DFT results

1. intermetallic IrAl3 (P63/mmc), brittle cleavage parallel to the (10-10) crystallographic plane, Na3As-type structure, a cut that shares one atomic plane's atoms between the two sides, with Al outermost on both sides: PBEsol on rescaled r²SCAN geometries (remark: not checked against measurements; this cut was chosen for its relaxed work, and a flat one may break fewer bonds) rigid decohesion energy (sum over both surfaces, no relaxation) 2.76 J/m2, maximum traction under rigid separation (estimated at the r2SCAN peak-traction opening) 19.7 GPa
2. β-Si3N4, carbon–vacancy defect pair (C_{Si}–Va_{N}), on the N site with 3 Si neighbours at a mean 1.74 Å, net spin 0 μB at charge -1 and 1 μB at charge -2, in a metastable form at charge -1: HISS + one-dimensional multiphonon theory with HSE06 coupling (remark: depends on where the coupling is taken; such values missed their lab check badly, and real capture can be far faster) direct non-radiative multiphonon capture cross-section for electrons at 300 K, defect initially in charge state -1 2.5e-21 cm²
3. amorphous InGaO_x (In/Ga = 1/2), Ga atom (bonded to 4 O; 2.84 Å from the defect) at interstitial H (charge -1; as H on metal; nearest metals Ga at 1.5 Å, Ga at 1.9 Å, Ga at 2.8 Å, In at 3.0 Å and Ga at 3.1 Å): r²SCAN (remark: not checked against measurements; a learned potential made the glass; usually not the lowest form at this charge; without the cell's charged background, about 0.2 eV higher per unit of positive charge; with the core hole its sign may differ) initial-state Ga 1s core-level binding energy shift relative to the Ga average in the defect-free film -0.06 eV, defect-induced initial-state shift in the Ga 1s binding energy of the same atom 0.10 eV
4. the gas-phase silylation ZrF4 + Si2Cl6 → Zr(SiCl3)F3 + SiCl3F: PW6B95-D3(BJ)//ωB97X-D3(BJ) (remark: not checked against measurements; an atom bridges the metal and another atom in the product) ΔH of reaction at 298 K 69.4 kJ/mol
5. an extra Sn atom in amorphous W2C, relaxed from the largest voids, mean over sites: r²SCAN (remark: this method missed its lab check; a learned potential made the glass; an estimate, as the glass settled further at some sites; single hops understate the barrier to diffusion) E_sol at the saddle point of the easiest hop, referenced to bulk Sn 5.62 eV
6. breaking of the Si–O bond by an aqueous H2PO4⁻ ion in a Si(NH2)2(OH)-OSiH3 cluster representing silicon oxynitride, 3 further explicit waters, etchant at 1 mol/L, associative path: ωB97M-V/C-PCM//B3LYP-D4 (remark: this method missed its lab check; probably overstates the barrier, as another protonated group would leave first) overall free-energy barrier ΔG‡ (25 °C, largest climb from the reactants or any earlier minimum, even an off-pathway one) 63.6 kJ/mol, log10 of the Eyring rate constant per bond (s⁻¹) at 25 °C and 1 M etchant 1.6
7. CH4 on clean diamond(100) with an (2×1) reconstruction of unbuckled dimers, coverage 0.99 per nm², intact: r²SCAN+rVV10 (remark: a lower magnetic state wasn't used) shortest adsorbate-surface C···C contact (non-bonded) 3.36 angstrom, largest adsorption-induced change in C-H bond length 0.002 angstrom
8. amorphous Ga-Zn oxide (Ga:Zn = 5:1), O atom (bonded to 3 Ga; 3.49 Å from the defect) at an O vacancy with two H 2.7 and 4.2 Å away (charge +2; as one H on metal and a hydroxyl; the missing O was bonded to 3 Ga; the metals nearest to the vacant site are Ga at 2.0 Å, Ga at 2.1 Å, Ga at 2.4 Å, Ga at 2.8 Å and Ga at 3.4 Å): HSE06 on r²SCAN geometries (remark: such values missed their lab check; a learned potential made the glass) electric quadrupole coupling constant C_Q of the O-17 nucleus 5.65 MHz
9. monoclinic P21/c ZrO2 co-doped with Sr (3.12%) and Ta (6.25%) on the cation sublattice, stress-free, one quasi-random Zr29Ta2SrO64 cell: GGA-PBEsol (remark: not checked against measurements) ΔE relative to the polar Pca2_1 phase -47.0 meV per formula unit
10. amorphous Ga-Zn oxide (Ga:Zn = 1:1), O atom (bonded to 1 Ga and 2 Zn; 3.07 Å from the defect) at an O vacancy holding one H (charge -1; as H on metal; the missing O was bonded to 1 Ga and 2 Zn; nearest metals Ga at 1.7 Å, Zn at 2.0 Å, Zn at 2.3 Å, Zn at 2.8 Å and Ga at 3.6 Å): r²SCAN (remark: such values missed their lab check; a learned potential made the glass; it may ionize in a larger cell; metals trap two of the electrons) electric quadrupole coupling constant C_Q of the O-17 nucleus 3.63 MHz, asymmetry ηQ of the quadrupole coupling tensor 0.44
11. Si(110):H (1 H per top Si), etch step (*Si)(*SiH)2Si• + NF3(g) → (*Si)(*SiH)2SiF + NF2(g) (the dangling bond taking F from NF3), 1.25 nm² cell: r²SCAN+rVV10 (remark: this method missed its lab check on barriers; semilocal DFT tends to lower or remove radicals' barriers) E(TS) − E(adsorbed reactants) 0.11 eV, TS energy relative to isolated reactants -0.03 eV, reverse barrier height measured from the adsorbed product state 3.34 eV, overall barrier height (greatest energy of any state above any preceding one, desorption steps included) 0.14 eV
12. reaction Ru(CH3C(O)CHC(CH2)O)(acac)* → Ru(acac)* + CH3C(O)CHC(CH2)O* on Al/Ru-terminated RuAl(110), acac: acetylacetonate: rev-vdW-DF2 (remark: DFT didn't follow the whole path) Ru–O distance in the transition state, breaking bond 2.11 angstrom, modulus of the imaginary harmonic frequency of the transition structure on a rigid slab 46 1/cm, net Bader charge of the adsorbate at the transition state -2.04 e, ZPE(TS) − ZPE(reactant state) -0.09 eV